DFT results

germanium(II) sulfide (GeS) in P6_3mc, at a pressure of 2 GPa
functional: MACE-MPA-0 (machine-learned potential)
enthalpy referenced to the rock salt (B1) polymorph: 180.0 meV per atom

TaC in P63/mmc, at 3 GPa
functional: r2SCAN meta-GGA
remark: doubtful: it includes the strain energy of another functional's geometry
enthalpy referenced to the rock salt (B1) polymorph: 169.9 meV per atom

SmO in F-43m, at a pressure of 12 GPa
functional: r2SCAN meta-GGA
remark: doubtful: it includes the strain energy of another functional's geometry
enthalpy referenced to the rock salt (B1) polymorph: 442.4 meV per atom

germanium monoselenide (GeSe) in Ibam, at a pressure of 2 GPa
functional: PET-OMat-S (machine-learned potential)
enthalpy referenced to the rock salt (B1) polymorph: 71.92 meV per atom